compound, symmetry, case, theory, remark, result
Ni2MgO3, "C2/m, No. 12", -, HSE, -, max. atomic spin moment ms 1.741 μ_B
PtHf2ZrS8, "P3m1, No. 156", -, r²SCAN+rVV10, -, ΔEf -1.53 eV atom⁻¹
Rb2SBr4, I4/mmm, -, GGA-PBEsol, -, atomic volume 36.4 Å³ per atom
VHf2TaSi4, Pmmm, at 12 GPa, r²SCAN, -, maximum first-shell bond length around vanadium 2.490 Å; change in cell volume -6.924 %
SnTa2, "I4/mmm, No. 139", -, HSE, -, ΘD (elastic) 326.0 K
ordered Ga0.5Al0.5Se, "P-6m2, No. 187", "(0001) biaxial strain, ε = -1%", r²SCAN+D3(BJ), -, strong optical absorption onset E_onset at 10 μm⁻¹ 3.148 eV; optical reflectivity at a wavelength of 589 nm 23.80 %; RI at 589 nm 2.905; imaginary part of the refractive index at 589 nm 0.002; RI at 193 nm 1.904; imaginary part of the refractive index at 193 nm 2.302
PbCd4S3Se2, R3m, -, HSE, -, calculated band gap Eg 1.59 eV
WMo2Te6, "C2/m, No. 12", -, DFT-LDA, doubtful: it includes the strain energy of another functional's geometry, ΔEf -0.06 eV atom⁻¹
Cu6BiSbSe8, Amm2, -, HSE, -, calculated band gap Eg 0.00 eV
PtNi2Ge4, R-3m, -, r²SCAN+rVV10, -, atomic volume 15.1 Å³ per atom
Ba4CaTe5, R-3m, -, r²SCAN, -, ΔEf -2.06 eV atom⁻¹
InNi2Np2, "P4/mbm, No. 127", -, PBEsol+SOC, not the ground state, magnetic moment 1.22 Bohr magnetons per atom
Fe2KS2, "I4/mmm, No. 139", -, r²SCAN, -, mass per unit volume 4.229 g cm⁻³; mean nearest-neighbor separation 2.386 Å; a 3.645 Å; lattice parameter c 12.70 Å; avg. NN distance at the Fe site (4 neighbors) 2.165 Å
Ga2InTeSe2, "P3m1, No. 156", -, PET-OMAD-S+D3(BJ) (machine-learned potential), -, c44 14.65 GPa; Poisson's ratio νH in the Hill approximation 0.266
Sn3MoS7Te, "P3m1, No. 156", -, rev-vdW-DF2, -, atomic volume 22.7 Å³ per atom
ZnBa2O3, "Immm, No. 71", under uniaxial strain of -1% in the [100] direction, MGGAC, -, effective mass of electrons 0.62 m_0
Al3B2Sb5, I-4m2, -, r²SCAN+D3(BJ), doubtful: it includes the strain energy of another functional's geometry, ΔEf 0.15 eV atom⁻¹
PtZrS4, "P2/m, No. 10", under uniaxial strain of -1% in the [001] direction, r²SCAN+D3(BJ), -, effective mass of electrons 0.45 m_0
δ-UGd6O12, -, -, HSE, -, calculated band gap Eg 3.41 eV
Sn2FeTi5O, "Cm, No. 8", -, r²SCAN, -, average first-shell bond length around the Fe site 2.202 Å
C4H10F4PbS2, "P2_1/c, No. 14", -, HSE06+D3, -, calculated band gap Eg 3.87 eV
ordered GeSe0.25Te0.75, "Pm, No. 6", under uniaxial strain of +1.6% in the [100] direction, DFT-LDA, doubtful: the gap is so narrow that the bands may be crossed or inverted, calculated band gap Eg 0.07 eV
CoZr2As2, "P6_3/mmc, No. 194", -, DFT-LDA, doubtful, spin polarization near the Fermi level -20.48 %
Pt2FeTa, "I4/mmm, No. 139", parallel spins, GGA-PBEsol, -, magnetic moment 0.57 Bohr magnetons per atom